Relaxed structures from a DFT study of the etch step *Al + *OH + HCl(g) + H2O(g) → *Al-Cl + H2O(g) + H2O(g) (HCl turning OH into H2O, with H2O as the proton's relay) on hydroxylated α-Al2O3(1-102), with 4.1 terminal OH and 4.1 bridging OH per nm²

They can include metastable forms, forms that only their symmetry keeps from distorting, and reference structures, such as a clean host or a free molecule. Many lattices were held, and may come from another functional. Learned potentials proposed many of the starting structures, and made any amorphous part.

A slab (60 Al, 1 Cl, 19 H and 99 O atoms), relaxed in r2SCAN+rVV10 with the first 65 atoms held:
179
Lattice="10.7983 0 0 0.6738 11.2722 0 0 0 27.5" pbc="T T F"
H 9.309 0.597 6
H 5.128 2.852 6.002
H 0.938 5.106 6
H 7.551 7.364 6.001
H 3.372 9.616 6.002
O 9.184 0.006 6.743
O 5 2.26 6.744
O 0.815 4.515 6.743
O 7.428 6.771 6.744
O 3.245 9.024 6.744
H 6.199 1.309 7.363
H 2.016 3.564 7.362
H 8.631 5.818 7.363
H 4.444 8.073 7.362
H 11.059 10.328 7.363
O 6.59 0.655 8.027
O 2.406 2.909 8.026
O 9.019 5.164 8.027
O 4.834 7.418 8.027
O 0.65 9.673 8.026
O 1.939 0.255 8.116
O 8.552 2.51 8.116
O 4.368 4.764 8.116
O 10.981 7.018 8.116
O 6.796 9.273 8.116
Al 8.48 0.653 8.254
Al 4.296 2.907 8.255
Al 10.91 5.162 8.255
Al 6.725 7.416 8.255
Al 2.541 9.671 8.255
Al 1.013 1.689 8.575
Al 7.627 3.944 8.575
Al 3.443 6.198 8.575
Al 10.056 8.452 8.575
Al 5.872 10.707 8.576
O 10.252 0.896 9.113
O 4.387 1.123 9.067
O 6.068 3.15 9.114
O 0.202 3.378 9.067
O 1.883 5.405 9.114
O 6.816 5.633 9.067
O 8.497 7.659 9.114
O 2.631 7.887 9.067
O 4.312 9.914 9.114
O 9.245 10.141 9.067
Al 2.867 0.288 9.807
Al 9.481 2.543 9.807
Al 5.297 4.797 9.807
Al 1.112 7.052 9.807
Al 7.726 9.306 9.807
Al 6.195 1.466 9.877
Al 2.01 3.721 9.877
Al 8.624 5.976 9.878
Al 4.439 8.23 9.877
Al 11.053 10.484 9.877
O 7.992 1.322 10.22
O 1.82 1.793 10.235
O 3.807 3.576 10.22
O 8.433 4.047 10.235
O 10.421 5.831 10.22
O 4.249 6.301 10.235
O 6.236 8.085 10.22
O 10.862 8.556 10.235
O 2.051 10.34 10.22
O 6.678 10.811 10.236
O 10.095 2.154 11.536
O 5.909 4.406 11.538
O 1.726 6.663 11.536
O 8.339 8.918 11.536
O 4.156 11.173 11.538
O 5.491 1.721 11.56
O 1.307 3.976 11.557
O 7.919 6.229 11.557
O 3.737 8.485 11.557
O 10.35 10.74 11.557
Al 8.587 0.925 11.901
Al 1.106 2.06 11.929
Al 4.402 3.18 11.902
Al 7.719 4.314 11.93
Al 11.016 5.435 11.901
Al 3.536 6.569 11.93
Al 6.831 7.688 11.901
Al 10.15 8.824 11.929
Al 2.649 9.944 11.901
Al 5.965 11.078 11.93
O 7.095 0.095 12.631
O 1.233 0.348 12.61
O 2.912 2.349 12.628
O 7.844 2.601 12.608
O 9.524 4.603 12.627
O 3.661 4.855 12.609
O 5.34 6.856 12.628
O 10.274 7.111 12.607
O 1.157 9.113 12.627
O 6.089 9.365 12.607
Al 3.038 0.636 13.309
Al 6.353 1.772 13.339
Al 9.652 2.89 13.305
Al 2.167 4.026 13.335
Al 5.465 5.143 13.309
Al 8.782 6.279 13.335
Al 1.283 7.399 13.304
Al 4.597 8.534 13.337
Al 7.897 9.65 13.303
Al 11.214 10.788 13.336
O 4.848 0.546 13.709
O 9.449 0.974 13.677
O 0.663 2.796 13.699
O 5.263 3.227 13.688
O 7.274 5.048 13.703
O 1.078 5.484 13.677
O 3.092 7.305 13.699
O 7.692 7.736 13.677
O 9.707 9.56 13.698
O 3.511 9.994 13.681
O 2.334 0.906 15.005
O 6.95 1.385 15.024
O 8.935 3.158 14.996
O 2.763 3.631 15.016
O 4.753 5.41 15.003
O 9.375 5.886 15.016
O 0.565 7.669 14.995
O 5.193 8.138 15.017
O 7.182 9.915 14.992
O 1.013 10.397 15.019
Al 5.458 0.137 15.433
Al 8.756 1.227 15.359
Al 1.279 2.403 15.428
Al 4.558 3.486 15.369
Al 7.891 4.661 15.433
Al 0.371 5.747 15.356
Al 3.703 6.918 15.431
Al 6.991 7.993 15.358
Al 10.321 9.171 15.429
Al 2.811 10.252 15.365
O 0.501 4.058 16.115
O 7.12 6.306 16.121
O 2.934 8.563 16.121
O 9.551 10.813 16.116
O 10.557 1.573 16.162
O 4.7 1.81 16.166
O 6.363 3.825 16.194
O 2.177 6.087 16.161
O 8.799 8.334 16.165
O 4.612 10.591 16.17
Al 3.129 1.008 16.68
Al 9.744 3.258 16.654
Al 5.562 5.524 16.658
Al 1.373 7.771 16.656
Al 7.994 10.013 16.652
Al 6.486 2.012 16.947
Al 2.245 4.307 16.965
Al 8.889 6.55 16.983
Al 4.704 8.805 16.983
Al 11.322 11.058 16.979
O 6.393 0.171 17.096
O 2.199 2.449 17.116
O 8.818 4.692 17.116
O 4.632 6.951 17.119
O 11.247 9.204 17.117
O 8.36 2.032 17.194
O 4.132 4.326 17.189
O 10.776 6.552 17.201
O 6.595 8.8 17.2
O 2.412 11.06 17.211
H 8.757 1.382 17.873
H 4.431 3.724 17.916
H 0.374 5.9 17.873
H 6.989 8.148 17.872
H 2.809 10.402 17.88
O 9.931 0.451 18.475
O 1.558 4.964 18.478
O 8.176 7.208 18.483
O 3.987 9.462 18.48
Cl 5.792 2.605 18.991
H 1.451 4.401 19.246
H 10.482 11.165 19.245
H 8.068 6.651 19.255
H 3.889 8.91 19.257
